First-principles data

DFT-r2SCAN gives Tc3Ca6O14 in P3, trigonal a saturation magnetic polarisation J_s of 0.038 T.